compound	system	functional	remark	result
O vacancy in the near-interface region of SiO2 on strained Si0.75Ge0.25(110) (matched to Si)	a-SiO2 side, 5.5 Å from interface 2, site with 2 Si nearest neighbors	TASK	one site in one model; one charge is only metastable; not converged with the cell's size; the same calculation in HSE06 missed its lab check	ε(+2/+1) − E_VBM, Si0.75Ge0.25 -0.94 eV; ε(+2/0) − E_VBM, Si0.75Ge0.25 -1.51 eV
a Ge vacancy near the interface of pseudomorphic Si0.75Ge0.25 on Si(001)	3.4 Å into the Si0.75Ge0.25 from interface 1, at a site bonded to 2 Ge + 2 Si	HISS	one site in one model; one charge is only metastable; the same calculation in HSE06 missed its lab check	ε(+2/+1) − E_VBM, Si0.75Ge0.25 -0.03 eV
near-interfacial H_i defect in a heterostructure of HfO2/SiO2 on Si0.75Ge0.25(001) epitaxially strained to Si	0.7 Å into the amorphous SiO2 from interface 4, the lower (001) face of Si0.75Ge0.25 against SiO2, bonded to 1 O at charge +1, bonded to 1 Si at charge -1	r2SCAN meta-GGA	one site in one model; one charge is only metastable; the defect moves or rebonds away from this site; its depth differs with its charge; the same calculation in HSE06 missed its lab check	ε(+1/0) − E_VBM, Si0.75Ge0.25 0.77 eV